Calculated properties

When HfSe2 (P-3m1, trigonal) (lattice parameters set to HfS2 values) is calculated with LDA, the DOS within ~0.2 eV of EF is 0.155 states/eV per atom and the average vF is 4.295 10⁵ m/s.
We ran TPSS on CdGeP2 (R3m, rhombohedral) (at a pressure of 12 GPa) and found that its DOS within ~0.2 eV of EF is 0.263 states/eV per atom and its average vF is 4.173 10⁵ m/s.
We ran optB88-vdW on Hg2STe (R3m, rhombohedral) (uniaxial [11-20] strain of +0.75%) and found that its DOS within ~0.2 eV of EF is 0.088 states/eV per atom, its energy relative to the unstrained structure is 0.141 meV/atom and its uniaxial stress σ (positive in tension) is 0.209 GPa.
We ran PBEsol on PdNiSi (P3m1, trigonal) and found that its DOS within ~0.2 eV of EF is 0.492 states/eV per atom.
We ran PBE+SOC on PbSiGe2 (Pmm2, orthorhombic) (under uniaxial strain of +1.6% in the [100] direction, other dimensions fixed) and found that its DOS within ~0.2 eV of EF is 0.084 states/eV per atom.
We ran PBE on SnSiGe2 (R3m, rhombohedral) (+3% biaxial strain in (0001), no Poisson relaxation) and found that its DOS within ~0.2 eV of EF is 0.070 states/eV per atom, its energy relative to the unstrained structure is 18.18 meV/atom and its avg. in-plane stress (+ = tension) is 3.628 GPa.
When WN (P63mc) (-1.2% biaxial strain in the (10-10) plane) is calculated with PBEsol, the DOS within ~0.2 eV of EF is 0.653 states/eV per atom, the average vF is 4.004 10⁵ m/s, the energy relative to the unstrained structure is 5.116 meV/atom and the avg. in-plane stress (+ = tension) is -5.558 GPa.
When TiNbCo4 (F-43m, cubic) is calculated with PBE, the DOS within ~0.2 eV of EF is 1.468 states/eV per atom, the spin polarization near the Fermi level is -10.73 % and the maximum atom-resolved spin moment is 0.399 Bohr magnetons.
We ran LDA on TiTaNbN3 (Imm2, orthorhombic) (ε_biax = +2.4% in the (010) plane) and found that its DOS within ~0.2 eV of EF is 0.430 states/eV per atom, its energy relative to the unstrained structure is 26.13 meV/atom and its avg. in-plane stress (+ = tension) is 16.21 GPa.
We ran PBEsol on Fe2OSe (R-3m, rhombohedral) (lattice parameters set to Cd2OSe values) and found that its DOS within ~0.2 eV of EF is 0.864 states/eV per atom, its average vF is 1.891 10⁵ m/s, its spin polarization near the Fermi level is -52.57 % and its maximum atom-resolved spin moment is 3.421 Bohr magnetons.
When a sheet of MoReSe4 (-1% equibiaxial in-plane strain) is calculated with r2SCAN, the DOS within ~0.2 eV of EF is 0.367 states/eV per atom.
We ran RPBE on Hf2NbN2 (R3m) (remark: doubtful: the average over energy may be far from the value at the Fermi level itself, and can even change the other way) and found that its DOS within ~0.2 eV of EF is 0.373 states/eV per atom.
We ran rSCAN on CdZnSi (P-6m2, hexagonal) and found that its DOS within ~0.2 eV of EF is 0.366 states/eV per atom.
When RuNiCu (P3m1) is calculated with LAK, the DOS within ~0.2 eV of EF is 1.084 states/eV per atom and the average vF is 3.232 10⁵ m/s.
We ran PBEsol on rock-salt LuN (ε_biax = +1.6% in the (001) plane) and found that its DOS within ~0.2 eV of EF is 0.013 states/eV per atom, its energy relative to the unstrained structure is 8.871 meV/atom and its avg. in-plane stress (+ = tension) is 6.710 GPa.
When V2Nb (P-3m1) (on the lattice of Ti2Nb) is calculated with PBEsol, the DOS within ~0.2 eV of EF is 2.151 states/eV per atom, the spin polarization near the Fermi level is 0.61 % and the maximum atom-resolved spin moment is 0.117 Bohr magnetons.
When HfZrVSe6 (P3m1, trigonal) is calculated with PBE+D3(BJ), the DOS within ~0.2 eV of EF is 0.321 states/eV per atom, the spin polarization near the Fermi level is 57.87 % and the maximum atom-resolved spin moment is 1.279 Bohr magnetons.
We ran PBEsol on Sr2RuSnO6 (I4/m, tetragonal) and found that its DOS within ~0.2 eV of EF is 0.495 states/eV per atom, its spin polarization near the Fermi level is -99.57 % and its maximum atom-resolved spin moment is 1.376 Bohr magnetons.
We ran PBE on CaMnFeP2 (I-4m2, tetragonal) (ε_biax = -1% in the (001) plane) and found that its DOS within ~0.2 eV of EF is 0.880 states/eV per atom, its energy relative to the unstrained structure is 2.446 meV/atom and its avg. in-plane stress (+ = tension) is -2.546 GPa.
We ran PBE on froodite (Bi2Pd) (input structure in space group C2/m) and found that its DOS within ~0.2 eV of EF is 0.358 states/eV per atom.
When Pt4GeSi (C2/m, monoclinic) (at a pressure of 6 GPa) is calculated with LDA (VWN), the DOS within ~0.2 eV of EF is 0.244 states/eV per atom.
We ran PBEsol on B2 ZnPd and found that its DOS within ~0.2 eV of EF is 0.421 states/eV per atom and its average vF is 6.627 10⁵ m/s.
We ran MS2 on SnGePb4 (P3m1, trigonal) (at a pressure of 0.5 GPa) and found that its DOS within ~0.2 eV of EF is 0.217 states/eV per atom.
When Hf2Nb3 (Fmmm, orthorhombic) is calculated with PBEsol, the DOS within ~0.2 eV of EF is 1.590 states/eV per atom.